1. FeB-type TiSi (Pnma, #62), Ag(Ti), 1 in 16: SevenNet-0 (machine-learned potential) substitution energy 2.89 eV
2. SrCuCo2F8(010) surface (Cmmm, #65), 10.8 Å film: DFT-r2SCAN (remark: doubtful) calculated band gap 0.00 eV
3. double perovskite Sr2IrCuO6: DFT (LDA) (remark: not the ground state) density of states within about 0.2 eV of the Fermi level 0.945 states/eV per atom, spin polarisation near the Fermi level 8.21 %, largest spin moment on one atom 0.550 μB
4. BaTiNiAs2 (I-4m2), (100) surface, 12.0 Å film: r²SCAN+rVV10 net moment 0.11 μB per atom